polar orthorhombic (Pca21) ZrO2 with Ga on 9.38% of the cation sites and V on 9.38% of the cation sites, stress-free, one quasi-random Zr26Ga3V3O64 cell by r2SCAN+rVV10 (remark: the polar phase is strongly distorted) => effective coordination number of Ga 4.7, mean bond length of Ga 1.952 Å, effective coordination number of Zr 6.3, mean bond length of Zr 2.125 Å, effective coordination number of V 4.4, mean bond length of V 1.803 Å
planar-constrained hexagonal h-GaN with 16.7% of the cations replaced by Ca and 16.7% by Sn, zero stress, one Ga32Ca8Sn8N48 special quasirandom structure (SQS) by r2SCAN+rVV10 => effective coordination number of Ga 3.7, mean bond length of Ga 1.980 Å, effective coordination number of Ca 4.7, mean bond length of Ca 2.293 Å, effective coordination number of Sn 4.5, mean bond length of Sn 2.113 Å
rock-salt MgO:Ga with 2 Ga_Mg and 1 Mg vacancy in 16 formula units, lowest-energy configuration found, relaxed to zero stress, space group I4/mmm by r2SCAN+rVV10 (remark: not checked against measurements) => effective coordination number of Ga 5.7, largest displacement of Ga from its ideal site 0.00 Å, largest displacement of O from its ideal site 0.18 Å
planar-constrained hexagonal h-GaN with 8.33% of the cations replaced by Zn and 8.33% by Ge, zero stress, one Ga40Zn4Ge4N48 special quasirandom structure (SQS) by r2SCAN+rVV10 => effective coordination number of Ga 3.5, mean bond length of Ga 1.939 Å, effective coordination number of Zn 3.2, mean bond length of Zn 1.976 Å, effective coordination number of Ge 4.1, mean bond length of Ge 1.912 Å